Computed values

We ran HSE06 on r2SCAN geometries on an In atom (bonded to 5 O and 1 H; to 6 O without the defect; 2.28 Å from the defect) at an O vacancy holding one H (charge +1; as H on metal; the missing O was bonded to 2 In and 1 Ga; nearest metals Ga at 1.8 Å, In at 2.3 Å, In at 2.4 Å, Ga at 3.3 Å and Zn at 3.4 Å) in amorphous InGaZnO4 of low density (4.75 g/cm³) (remark: such values missed their lab check, which had only other elements; a learned potential made the glass; the sign means little, as η is near 1) and found that its quadrupole coupling constant C_Q of ¹¹⁵In is -174 MHz.